DFT results

compound, symmetry, system, theory, remark, result
WMo₂, -, "(010) film, approx. thickness: 9 Å, orientation: {110} (parent cubic basis), substitution: Re for outermost Mo", DFT-r2SCAN, -, density of states within about 0.2 eV of the Fermi level 0.837 states/eV per atom
PbBi (110), No. 123, film thickness 7.5 Å, r²SCAN+SOC, doubtful, density of states within about 0.2 eV of the Fermi level 0.551 states/eV per atom
ScNb₂VB₄, No. 38, -, DFT-PBEsol, -, density of states within about 0.2 eV of the Fermi level 0.470 states/eV per atom
fcc Cu (110), -, film thickness 7.6 Å, DFT-PBE, doubtful, density of states within about 0.2 eV of the Fermi level 0.382 states/eV per atom
FeCoNi (100), No. 107, film thickness 6.1 Å, DFT-r2SCAN, -, density of states within about 0.2 eV of the Fermi level 0.774 states/eV per atom; spin polarisation near the Fermi level -64.68 %; largest spin moment on one atom 3.086 μB
L11 PtPd (112̄0), -, film thickness 5.5 Å, DFT-PBEsol, -, density of states within about 0.2 eV of the Fermi level 1.926 states/eV per atom
Ta₂C, -, "(10-10) film, film thickness ~8 Å", DFT-PBE, -, density of states within about 0.2 eV of the Fermi level 0.806 states/eV per atom
B2 MgLi (110), -, film thickness 4.8 Å, DFT-PBEsol, -, density of states within about 0.2 eV of the Fermi level 0.689 states/eV per atom
Au, -, "(311) film, t ≈ 9 Å, outermost Au atoms replaced with Pt", DFT-PBE, -, density of states within about 0.2 eV of the Fermi level 0.560 states/eV per atom
VPBr, P63mc, "sheet, 1 layer", r²SCAN+rVV10, -, density of states within about 0.2 eV of the Fermi level 0.563 states/eV per atom; spin polarisation near the Fermi level -43.24 %; largest spin moment on one atom 0.499 μB
HfWO₄ (100), No. 65, film thickness 10.1 Å, DFT-r2SCAN, -, density of states within about 0.2 eV of the Fermi level 0.453 states/eV per atom
HfWNi4, C2/m, "(100) surface, 7.8 Å film", DFT-PBEsol, -, density of states within about 0.2 eV of the Fermi level 0.927 states/eV per atom
C49-TiSi₂ (001), -, film thickness 9.0 Å, DFT (LDA), -, density of states within about 0.2 eV of the Fermi level 0.342 states/eV per atom
Li3N-type Na₃N (112̄0), -, film thickness 6.6 Å, RPBE+D3, doubtful, density of states within about 0.2 eV of the Fermi level 0.446 states/eV per atom
TiSi (010), No. 65, film thickness 8.4 Å, r²SCAN+rVV10, -, density of states within about 0.2 eV of the Fermi level 0.759 states/eV per atom
fcc Pd (111), -, film thickness 11.4 Å, optB88-vdW, -, density of states within about 0.2 eV of the Fermi level 2.304 states/eV per atom
LaAu₂, -, "(110) film, film thickness ~8 Å", DFT-PBE, -, density of states within about 0.2 eV of the Fermi level 0.765 states/eV per atom
ThCr2Si2-type BaPd2As2, I4/mmm, "(100) surface, 8.9 Å film", vdW-DF-cx, -, density of states within about 0.2 eV of the Fermi level 0.390 states/eV per atom
HfTiGe2Si2, F222, -, r²SCAN+rVV10, -, density of states within about 0.2 eV of the Fermi level 0.327 states/eV per atom
L12 Fe₃Pt (111), No. 221, film thickness 8.5 Å, DFT-PBEsol, -, density of states within about 0.2 eV of the Fermi level 1.260 states/eV per atom; spin polarisation near the Fermi level -58.30 %; largest spin moment on one atom 2.782 μB
ordered NbAs₀.₅P₀.₅ (010), No. 44, film thickness 5.2 Å, DFT-PBEsol, -, density of states within about 0.2 eV of the Fermi level 0.915 states/eV per atom
VW₂CN₂, No. 38, -, r²SCAN+rVV10, -, density of states within about 0.2 eV of the Fermi level 0.330 states/eV per atom
CsFe₂As₂ (101), No. 139, film thickness 3.6 Å, DFT-PBEsol, -, density of states within about 0.2 eV of the Fermi level 0.699 states/eV per atom; spin polarisation near the Fermi level -68.88 %; largest spin moment on one atom 2.106 μB
HfSe, -, "(11-20) film, t ≈ 9 Å, outermost Se atoms replaced with Te", DFT (LDA), -, density of states within about 0.2 eV of the Fermi level 0.610 states/eV per atom